First-principles data

| compound | space group | system | theory | remark | result |
|---|---|---|---|---|---|
| monoclinic hafnium oxide | - | Pd atom occupying a Hf lattice site (Pd_Hf), net magnetization 1 μB (q = -1), 0 μB (q = -2), metastable geometry for q = -1 | r²SCAN | this method missed its lab check | transition level above valence band (-1/-2) 1.47 eV; transition level below conduction band (-1/-2) 3.11 eV |
| α-quartz silica | P3221 | F–Al complex (F_O–Al_Si), charge +1, spin 1/2, about C1 symmetry, nucleus: O with 1 Si at 1.65 Å and 1 Al at 1.72 Å, with the most spin | r2SCAN on HSE06 geometries | HSE06, which gave the structure, may spread the hole too far | net spin on the atom (in its Voronoi cell) 0.353 electrons |
| cubic diamond (carbon) | - | Ce on a lattice site (Ce_C) | r²SCAN | - | distance from the Ce atom to its nearest neighbour, C (charge +2) 1.85 Å; displacement of the Ce atom from the lattice site (charge +2) 0.34 Å; distance from the Ce atom to its nearest neighbour, C (charge +1) 1.89 Å; displacement of the Ce atom from the lattice site (charge +1) 0.25 Å; distance from the Ce atom to its nearest neighbour, C (charge 0) 1.97 Å; displacement of the Ce atom from the lattice site (charge 0) 0.05 Å |
| O vacancy near the SiO2/polar-GaN interfaces | - | 6.1 Å into the amorphous SiO2 from interface 1, the Ga face, (0001), of GaN against SiO2, total charge 0, reaction: Si-Si + H2O → Si-OH + H-Si | r2SCAN+rVV10 | one path at one site in one model; may include a change elsewhere in the stack; not checked against measurements | forward barrier 0.98 eV; reverse barrier 3.51 eV; reaction energy (final less initial state) -2.54 eV |
| wurtzite GaN | P63mc | As on N's site next to a vacancy of N, charge 0, spin 1/2, about Cs symmetry, nucleus: Ga with 3 N at 1.94 to 1.99 Å, with the most spin, mean of 2 alike | r2SCAN on HSE06 geometries | - | quadrupole coupling eQVzz/h of ⁶⁹Ga 26.5 MHz; net spin on the atom (in its Voronoi cell) 0.165 electrons |
| breakdown of CH2C already adsorbed on platinum (111) into CH2* and adsorbed C | - | - | RPBE//rev-vdW-DF2 | not checked against measurements | reaction energy (each species adsorbed separately) 0.72 eV |
| hydroxylated wurtzite ZnO(0001), with 5.6 bridging OH per nm², after replacing 1.8 OH per nm² by Cl | - | 1.08 nm² cell | r2SCAN+rVV10 | a rebuilt layer, which a real surface needn't reach; the polar slab has an unscreened field | shift of the vacuum level from the unmodified surface (against the potential deep in the slab) 1.37 eV |
| Ru(0001) with a 0.25 ML p(2×2) O overlayer in hcp hollow sites | - | reaction Pt(MeCp)Me3 → Pt(MeCp)Me2* + Me* (dissociative adsorption), 1.01 nm² surface cell | RPBE//r2SCAN+rVV10 | r2SCAN+rVV10 missed its lab check on barriers; a higher saddle may lie on the way | activation barrier (from the adsorbed state) 1.39 eV; transition-state energy (relative to the separated reactants) 1.74 eV; reverse barrier 0.48 eV; overall barrier (largest rise from any state to a later one) 1.74 eV |
| amorphous Ga-Zn oxide (Ga:Zn = 2:1) | - | O atom (bonded to 2 Ga and 1 Zn; 3.01 Å from the defect) at an O vacancy holding one H (charge -1; as H on metal; the missing O was bonded to 3 Ga; nearest metals Ga at 1.4 Å, Ga at 1.6 Å, Ga at 2.2 Å, Ga at 3.4 Å and Zn at 3.4 Å) | r²SCAN | not checked against measurements; a learned potential made the glass; metals trap two of the electrons, and in HSE06 such forms are almost never as stable as charge +1; without the cell's charged background, about 0.2 eV higher per unit of positive charge; with the core hole its sign may differ | initial-state O 1s binding-energy shift (relative to its element's mean in the defect-free film) -0.79 eV; initial-state O 1s binding-energy shift (relative to the same atom without the defect) -0.27 eV |
| [Co(H2O)6]²⁺ + F⁻ = [CoF(H2O)5]⁺ + H2O in aqueous solution | - | - | ωB97M-V/C-PCM//B3LYP-D4 with no outer waters | the same calculation in ωB97M-V/SMD missed its lab check | log10 of the binding constant at 25 °C 15.8 |
| silver | Fm-3m | freestanding NW (wire axis ∥ [111], D = 1.31 nm), 55 atoms per unit cell | PBEsol on rescaled r2SCAN geometries | this method missed its lab check on elements' work functions | work function 4.29 eV |
| reaction Sc(N(CH3)2)3* + H* → Sc(N(CH3)2)2* + HN(CH3)2* on Al/Sc-terminated Al3Sc(111) | - | - | harmonic transition-state theory on r2SCAN+rVV10//rev-vdW-DF2 | the same calculation in rev-vdW-DF2 missed its lab check on barriers; the saddle is only one stage's, and another may be higher; DFT didn't follow the whole path | log10 of the forward rate constant in s⁻¹ (200 °C, per site at unit coverages) 2.7; log10 of the forward rate constant in s⁻¹ (300 °C, per site at unit coverages) 4.6; log10 of the forward rate constant in s⁻¹ (400 °C, per site at unit coverages) 6.0; log10 of the backward rate constant in s⁻¹ (300 °C, per site at unit coverages) 7.2 |